the interface between NbPt₂ and Ge(100) was studied in r2SCAN, where its interface energy E_int equals 0.74 J/m2.

Within r2SCAN, CuTe on AlGaAs2(110) is found to have an interface energy E_int of 0.71 J/m2.

the interface between Cd and AlGaSb₂(001) was studied in r2SCAN, where its interface energy E_int equals 0.44 J/m2.

Within r2SCAN, Hf2Ni on O-terminated diamond(001) is found to have an interface energy E_int of -5.86 J/m2.

Ti5Si3 on Si(111), with segregated Ge was studied in r2SCAN, where its interface energy E_int equals 0.99 J/m2.

Within r2SCAN, the interface between ScRh and Si(110) is found to have an interface energy E_int of 0.23 J/m2.

Within r2SCAN, the interface between Ti₂In₅ and 6H-SiC(000-1) is found to have an interface energy E_int of 1.44 J/m2.

Within r2SCAN, the interface between ScAu and H-terminated diamond(110) is found to have an interface energy E_int of 0.33 J/m2.